First-principles data

| formula | symmetry | method | result |
|---|---|---|---|
| MoOs$_3$ | P6$_3$/mmc | r2SCAN | root-mean-square Fermi velocity 5.39 10⁵ m/s; plasma frequency along a 5.25 eV; plasma frequency along b 5.25 eV; plasma frequency along c 8.27 eV |
| BaAl$_4$ | I4/mmm | r2SCAN | root-mean-square Fermi velocity 7.46 10⁵ m/s; plasma frequency along a 4.43 eV; plasma frequency along b 4.43 eV; plasma frequency along c 2.25 eV |
| Ba4TiNb9O18 | P4/mmm | r2SCAN | root-mean-square Fermi velocity 4.89 10⁵ m/s; plasma frequency along a 3.21 eV; plasma frequency along b 3.21 eV; plasma frequency along c 1.06 eV |
| CrB-type YSi | Cmcm | r2SCAN | root-mean-square Fermi velocity 5.02 10⁵ m/s; plasma frequency along a 2.05 eV; plasma frequency along b 2.83 eV; plasma frequency along c 5.57 eV |
| Sr$_2$Al | C2/m | r2SCAN | root-mean-square Fermi velocity 2.90 10⁵ m/s; plasma frequency along a 1.91 eV; plasma frequency along b 2.60 eV; plasma frequency along c 2.00 eV; difference between the highest and the lowest plasma frequency in r2SCAN 0.70 eV |
| TiFeAs | P$\bar{6}$2m | r2SCAN | root-mean-square Fermi velocity 1.78 10⁵ m/s; plasma frequency along a 1.23 eV; plasma frequency along b 1.23 eV; plasma frequency along c 2.41 eV |
| Ti$_2$AlC MAX phase | P6$_3$/mmc | r2SCAN | root-mean-square Fermi velocity 5.18 10⁵ m/s; plasma frequency along a 4.57 eV; plasma frequency along b 4.57 eV; plasma frequency along c 2.23 eV |
| MgTi$_4$N$_5$ | I4/m | r2SCAN | root-mean-square Fermi velocity 5.97 10⁵ m/s; plasma frequency along a 4.23 eV; plasma frequency along b 4.23 eV; plasma frequency along c 6.35 eV |
| NaCl-type hafnium monocarbide | - | r2SCAN | root-mean-square Fermi velocity 7.52 10⁵ m/s; plasma frequency along a 3.70 eV; plasma frequency along b 3.70 eV; plasma frequency along c 3.70 eV |
| ScHf$_3$N$_4$ | Pm$\bar{3}$m | r2SCAN | root-mean-square Fermi velocity 10.65 10⁵ m/s; plasma frequency along a 8.02 eV; plasma frequency along b 8.02 eV; plasma frequency along c 8.02 eV |
| W$_3$Al$_2$Si$_4$ | C2 | r2SCAN | root-mean-square Fermi velocity 3.29 10⁵ m/s; plasma frequency along a 2.08 eV; plasma frequency along b 2.37 eV; plasma frequency along c 3.68 eV |
| Li2AgAl | F-43m | r2SCAN | root-mean-square Fermi velocity 10.84 10⁵ m/s; plasma frequency along a 7.81 eV; plasma frequency along b 7.81 eV; plasma frequency along c 7.81 eV |
| HfTi$_2$Sb | P4$_2$/mmc | r2SCAN | root-mean-square Fermi velocity 2.84 10⁵ m/s; plasma frequency along a 3.02 eV; plasma frequency along b 3.02 eV; plasma frequency along c 3.05 eV |
| CrB-type calcium monosilicide | - | r2SCAN | root-mean-square Fermi velocity 4.33 10⁵ m/s; plasma frequency along a 2.70 eV; plasma frequency along b 1.93 eV; plasma frequency along c 3.32 eV |
| 1T-titanium(IV) telluride | P$\bar{3}$m1 | r2SCAN | root-mean-square Fermi velocity 4.54 10⁵ m/s; plasma frequency along a 3.39 eV; plasma frequency along b 3.39 eV; plasma frequency along c 2.05 eV; mean plasma frequency within the layers in r2SCAN 3.39 eV |
| Ba2Al | C2/m | r2SCAN | root-mean-square Fermi velocity 2.00 10⁵ m/s; plasma frequency along a 1.58 eV; plasma frequency along b 2.26 eV; plasma frequency along c 1.57 eV; difference between the highest and the lowest plasma frequency in r2SCAN 0.72 eV |
| RuSb | Pnma | r2SCAN | root-mean-square Fermi velocity 3.25 10⁵ m/s; plasma frequency along a 3.09 eV; plasma frequency along b 4.55 eV; plasma frequency along c 3.49 eV |
| Ti5Ir3 | P4/mmm | r2SCAN | root-mean-square Fermi velocity 3.09 10⁵ m/s; plasma frequency along a 3.43 eV; plasma frequency along b 3.43 eV; plasma frequency along c 1.90 eV |
| rock salt titanium monocarbide | Fm$\bar{3}$m | r2SCAN | root-mean-square Fermi velocity 6.78 10⁵ m/s; plasma frequency along a 3.83 eV; plasma frequency along b 3.83 eV; plasma frequency along c 3.83 eV |
| Ti$_2$InN MAX phase | - | r2SCAN | root-mean-square Fermi velocity 3.35 10⁵ m/s; plasma frequency along a 3.38 eV; plasma frequency along b 3.38 eV; plasma frequency along c 3.22 eV |
| Ti$_5$Re$_4$Al | P4/mmm | r2SCAN | root-mean-square Fermi velocity 4.69 10⁵ m/s; plasma frequency along a 5.50 eV; plasma frequency along b 5.50 eV; plasma frequency along c 2.98 eV |
| Zr$_2$InN MAX phase | - | r2SCAN | root-mean-square Fermi velocity 4.77 10⁵ m/s; plasma frequency along a 3.80 eV; plasma frequency along b 3.80 eV; plasma frequency along c 3.50 eV |
| Hf$_2$BN | Cmcm | r2SCAN | root-mean-square Fermi velocity 6.15 10⁵ m/s; plasma frequency along a 4.23 eV; plasma frequency along b 3.78 eV; plasma frequency along c 4.79 eV |
| Pd$_5$B$_3$ | I4/mcm | r2SCAN | root-mean-square Fermi velocity 3.56 10⁵ m/s; plasma frequency along a 3.54 eV; plasma frequency along b 3.54 eV; plasma frequency along c 3.21 eV |
| KSr$_3$Nb$_4$O$_{12}$ | Im$\bar{3}$m | r2SCAN | root-mean-square Fermi velocity 6.58 10⁵ m/s; plasma frequency along a 4.31 eV; plasma frequency along b 4.31 eV; plasma frequency along c 4.31 eV |
| Pd$_2$BiPo | P$\bar{6}$m2 | r2SCAN | root-mean-square Fermi velocity 8.18 10⁵ m/s; plasma frequency along a 5.97 eV; plasma frequency along b 5.97 eV; plasma frequency along c 5.35 eV |
| Mg$_3$Ag | P6$_3$/mmc | r2SCAN | root-mean-square Fermi velocity 11.21 10⁵ m/s; plasma frequency along a 6.99 eV; plasma frequency along b 6.99 eV; plasma frequency along c 7.06 eV |
| Rh$_2$Si | Pnma | r2SCAN | root-mean-square Fermi velocity 2.52 10⁵ m/s; plasma frequency along a 2.96 eV; plasma frequency along b 2.87 eV; plasma frequency along c 3.45 eV |
| Ti$_2$SnN | P6$_3$/mmc | r2SCAN | root-mean-square Fermi velocity 4.58 10⁵ m/s; plasma frequency along a 5.71 eV; plasma frequency along b 5.71 eV; plasma frequency along c 3.36 eV |
| antiperovskite Y$_3$TlC | - | r2SCAN | root-mean-square Fermi velocity 2.52 10⁵ m/s; plasma frequency along a 0.59 eV; plasma frequency along b 0.59 eV; plasma frequency along c 0.59 eV |
| AgTe3 | Im-3m | r2SCAN | root-mean-square Fermi velocity 8.88 10⁵ m/s; plasma frequency along a 6.53 eV; plasma frequency along b 6.53 eV; plasma frequency along c 6.53 eV |
| W3Mo | Fm-3m | r2SCAN | root-mean-square Fermi velocity 8.76 10⁵ m/s; plasma frequency along a 7.19 eV; plasma frequency along b 7.19 eV; plasma frequency along c 7.19 eV |